Calculated properties

formula & space group & system & functional & remark & result \\
\hline
gaseous ZnI2 & - & - & PBE0-D3(BJ) & - & permanent electric dipole moment 0.00 D; HOMO eigenvalue -7.86 eV; theoretical frontier orbital energy gap 5.98 eV; ZPE 3.8 kJ/mol; S° at 298 K 309 J/(mol K) \\
surface reaction MoF6(ads) + Si(ads) → MoF5(ads) + SiF(ads) on Mo(110) & - & - & optB88-vdW//rev-vdW-DF2 & the same calculation in rev-vdW-DF2 missed its lab check; an adsorbed state has a lower form, perhaps behind a barrier; only an estimate, as no saddle converged; further bonds break past the saddle & transition-state energy relative to the separately adsorbed reactants 0.55 eV \\
interstitial H near the Si(001)/Si3N4 interface & - & d = 8.5 Å into Si from interface 1, 2-fold Si coordination for q = +1, 1-fold for q = -1 & HSE & one site in one model; a metastable level; this method missed its lab check & E(+1/0) − E_V, with E_V of Si 0.96 eV; E_c − E(+1/0), Si 0.16 eV; E_t − E_v (+1/0), a-Si3N4 2.53 eV; (+1/0) charge transition level below the CBM of amorphous Si3N4 1.91 eV; E(0/-1) − E_V, with E_V of Si 0.75 eV; E_c − E(0/-1), Si 0.37 eV \\
beta-Ga2O3 & - & H in an interstitial position & HSE & - & nearest-neighbor H-O distance (charge state +1) 1.10 Å \\
gaseous SiCl2(CO) & - & name: carbonyldichlorosilicon & binary-encounter-Bethe (BEB) theory on Hartree-Fock orbitals with an ωB97M-V threshold & not checked against measurements & total cross section for ionization by electron impact at 10 eV 0.0737 Å²; total cross section for ionization by electron impact at 12 eV 0.480 Å²; total cross section for ionization by electron impact at 15 eV 1.69 Å²; total cross section for ionization by electron impact at 20 eV 4.35 Å²; total cross section for ionization by electron impact at 30 eV 8.20 Å²; total cross section for ionization by electron impact at 50 eV 11.3 Å² \\
m-ZrO2 (110) slab in vacuum (P21/c, 8 cation layers) & - & double-sided HF adsorption, 3 per side per 39 Å² cell & r²SCAN+rVV10 & not checked against measurements & avg. bond length of surface F (bound to 1 cation) 1.99 Å; average atoms-in-molecules (AIM) charge per surface F atom bonded to 1 cation -0.74 e; mean surface M–(μ_2-F) bond distance 2.16 Å; average Bader charge of surface F_2c -0.78 e; mean surface M–(μ_3-O) bond distance 2.09 Å; average Bader charge of surface O_3c -1.30 e \\
GaSb & - & - & r²SCAN & - & highest phonon frequency ν_max 6.98 THz; directionally averaged slow transverse sound velocity 2.31 km/s; directionally averaged fast transverse sound velocity 2.60 km/s; angle-averaged longitudinal acoustic (LA) velocity 4.25 km/s \\
an isolated pair of neutral Sn and Lu atoms & - & lowest electronic state found, spin-unrestricted & scalar-relativistic r²SCAN & - & total spin squared ⟨S²⟩ at an interatomic distance of 0.4 Å 3.76; total spin squared ⟨S²⟩ at an interatomic distance of 0.45 Å 3.76; total spin squared ⟨S²⟩ at an interatomic distance of 0.5 Å 3.76; total spin squared ⟨S²⟩ at an interatomic distance of 0.6 Å 3.78; total spin squared ⟨S²⟩ at an interatomic distance of 0.7 Å 3.76; total spin squared ⟨S²⟩ at an interatomic distance of 0.8 Å 3.77 \\
monoclinic HfO2(010) between Mo(110) electrodes & - & Hf atom (bonded to 5 O at 2.05 to 2.30 Å and 2 Mo at 3.13 to 3.42 Å; 2.8 Å into the monoclinic HfO2(010) from the electrode's outer plane) in a stack & r²SCAN ΔSCF & atoms' shifts narrowly missed their lab check; one small model of the interface; a final state screened by an electron from the metal, up to 1 eV under the poorly screened one; the oxide's binding energies are probably too high & Fermi-referenced Hf 4f binding energy of the solid minus the vacuum-referenced value for HfF4 gas -9.13 eV \\
(101) facet of SiO2 (α-cristobalite) terminated by NH2 at an areal density of 4.9 nm⁻² & - & band of the antisymmetric C-H stretch of CH3 bonded to N (the higher in wavenumber of 2 such; 2 modes per cell) at the reacting site after the step N-H* + Hf(NEtMe)4 → N-Hf(NEtMe)3* + HNEtMe, 1.6 nm² surface cell & rev-vdW-DF2 & such values missed their lab check in r2SCAN+rVV10; one of several forms of this termination; the product may have lower forms & intensity-weighted ⟨ν̃_harm⟩ 2986 cm-1 \\
pristine Cu2O(111) & - & ordered monolayer of the sulfonic acid C18H38O3S (R-SO3H → RSO3* + H*, R = octadecyl, H* on a surface anion), areal density 4.84 nm⁻², 3-molecule supercell & BEEF-vdW on rev-vdW-DF2 geometries & this kind of calculation missed its lab check; such changes were mostly too negative; a non-stoichiometric surface may be more stable; not every molecule is bonded to the surface; protons moved, so the layer isn't quite the equation's product; includes a rearrangement of the surface & WF shift vs. uncoated substrate (flat-band vacuum-level step) -1.29 eV \\
reaction SiCl3F(a) → SiCl3(a) + F(a) on PtSi(011), Si termination, b < a < c axis convention & - & - & optB88-vdW//rev-vdW-DF2 & not checked against measurements & Δ_rE for separately adsorbed species -1.24 eV \\
polar orthorhombic (Pca21) Hf0.5Zr0.5O2 with Ca on 6.25% of the cation sites and Nb on 12.5% of the cation sites & - & stress-free, one quasi-random Hf13Zr13Nb4Ca2O64 cell, uniform polarization reversal with oxygen crossing the cation planes, through Pbcm & r²SCAN+rVV10 & not checked against measurements & polarisation switching barrier 136.4 meV per formula unit; energy of the switched state relative to the initial state, with the dopant sites unchanged 3.2 meV per formula unit; P_sp (half the switching charge along c) 67.4 μC cm⁻² \\
Al(N(CH3)2)F2 adsorbed on Al/Co-terminated CoAl(110) & - & - & optB88-vdW//rev-vdW-DF2 & the same calculation in rev-vdW-DF2 missed its lab check & ΔE_ads (negative for stable adsorption) -2.31 eV; energy of formation from Al(s), CH4(g), NH3(g), HF(g) and H2(g) -3.64 eV \\
α-Al2O3 & R-3c & Cl on O's site next to Ge on Al's site, charge 0, atom: Ge with 5 O at 1.95 to 2.42 Å and 1 Cl at 2.46 Å, part of the defect & HSE06 ΔSCF on r²SCAN geometries & such values missed their lab check & Ge 2p core-level binding energy shift relative to substitutional Ge on the Al site in charge state +1 -2.28 eV \\
RuAl & Pm-3m & Zr on Al's site & r²SCAN & not checked against measurements & formation energy above that of the most favorable Zr site, at the Ru-rich extreme where the formation energy of a native defect falls to zero 0.00 eV; formation energy above that of the most favorable Zr site, at the Al-rich extreme where the formation energy of a native defect falls to zero 0.00 eV; ΔE_f relative to the most stable Zr site (midpoint chemical potentials) 0.00 eV \\
the gas-phase ion-pair formation e⁻ + AlCl(NHMe) → AlCl⁻ + NHMe⁺ (rearranged) + e⁻ & - & - & ωB97M-V//ωB97X-D3(BJ) & not checked against measurements & thermochemical onset at 0 K 7.91 eV \\
CH2CHCHO adsorbed on the Ru(0001) surface & - & - & optB88-vdW//rev-vdW-DF2 & the same calculation in rev-vdW-DF2 missed its lab check on binding energies & G_ads (harmonic), 10 Pa, 200 °C -0.93 eV; G_ads (harmonic), 10 Pa, 300 °C -0.65 eV; G_ads (harmonic), 10 Pa, 400 °C -0.36 eV \\
bare tungsten(110) & - & tetrakis(dimethylamido)hafnium adsorbed on a full inhibitor layer of trimethoxy(propyl)silane (bound by Si(nPr)(OMe)3 → SiC5H13O2* + CH2O* + ½ H2; 2.0 per nm²), less one molecule per cell,, surface cell area 1.48 nm² & transition-state theory on rev-vdW-DF2//r²SCAN+rVV10 & not checked against measurements; the reference layer relaxed to a lower form; with estimated vibrations & activation energy of non-dissociative desorption at 250 °C (Arrhenius) 1.63 eV; lg(k_des/s⁻¹), molecular desorption, T = 150 °C 4.2; lg(k_des/s⁻¹), molecular desorption, T = 250 °C 8.0; lg(k_des/s⁻¹), molecular desorption, T = 350 °C 10.5 \\
vacuum-separated HfO2 (001) slab containing 6 cation planes and constructed from the non-centrosymmetric orthorhombic structure (space group Pca2_1) & - & polar c axis, in-plane lattice parameters relaxed, as-cut surface areas, clean surfaces, faces labeled by the as-cut polarization & r²SCAN on r²SCAN+rVV10 geometries & not checked against measurements & E_rel of the parent crystal (reference: bulk monoclinic P21/c) 61.7 meV per cation \\
IrSi & Pnma & interstitial N diffusion, highest TS for 3D diffusion, N coordination: 1 Si + 1 Ir, off-lattice host Si & r²SCAN & rough, from a coarse k-mesh & defect relaxation volume 10.0 Å3 \\
reaction [Ru(H2O)6]³⁺ + C3H4N2 ⇌ [Ru(C3H4N2)(H2O)5]³⁺ + H2O in aqueous solution & - & ligand, in any protonation state: imidazole & r²SCAN-D4/SMD//B3LYP-D4 with 12 explicit outer waters & the same calculation in ωB97M-V/SMD missed its lab check; the method's mean absolute error on like measurements is 1.9 log units & decadic logarithm of the complexation constant at 25 °C 7.8 \\
an isolated pair of neutral He and Co atoms & - & lowest electronic state found, the interaction energy over the bare nuclei's repulsion & scalar-relativistic r²SCAN & not checked against measurements & interatomic screening function at 0.25 Å separation 0.244; interatomic screening function at 0.3 Å separation 0.190; interatomic screening function at 0.35 Å separation 0.148; interatomic screening function at 0.4 Å separation 0.117 \\
amorphous InZnO_x (In/Zn = 1/3) & - & Zn atom (bonded to 5 O at 1.98 to 2.43 Å), pristine, quenched model 3 & r²SCAN & such values missed their lab check; a learned potential made the glass & nuclear quadrupole coupling constant C_Q of ⁶⁷Zn -20.1 MHz; electric-field-gradient (EFG) asymmetry η 0.58 \\